First-principles data

one-shot HSE06 on r²SCAN+rVV10 orbitals and geometries run on a free-standing (100) film of 8 cation layers cut from tetragonal (P42/nmc) Hf0.5Zr0.5O2, indexed on a 3.6 × 3.6 × 5.2 Å cell, Hf and Zr in alternate planes, with 2 H2O taken up on each face per 37 Å² cell (remark: the same calculation in r2SCAN+rVV10 missed its lab check) finished: surface energy per unit area (mean of both faces, relative to the crystal and free H2O at 0 K) = 0.13 J/m^2
HSE06 on r²SCAN+rVV10 geometries run on a free-standing (001) film of 7 cation layers cut from monoclinic (P21/c) HfO2, bare (remark: not checked against measurements) finished: surface energy per unit area (mean of both faces) = 1.62 J/m^2, relative energy ΔE referenced to monoclinic P21/c bulk = 379.8 meV per cation, absolute value of the vacuum-level discontinuity across the film = 0.01 eV
LDA on r²SCAN+rVV10 geometries run on free-standing ZrO2 slab (parent phase: monoclinic P21/c, orientation: (-111), cation layers: 5), 4 O replaced by NH on each surface per 44 Å² cell (remark: not checked against measurements) finished: surface energy per unit area (mean of both faces, relative to the crystal and free NH3 and H2O at 0 K) = 2.84 J/m^2, ΔE vs. bulk m-phase (P21/c) and free NH3 and H2O at 0 K = 786.5 meV per cation, E_sub per O replaced by NH (referenced to the clean slab, NH3 consumed, H2O formed, negative if favored) = 1.070 eV